DFT results

At the r²SCAN+U+rVV10 level, TlMoH2Cl8 (P-1, no. 2) shows a magnetisation of 0.043 T.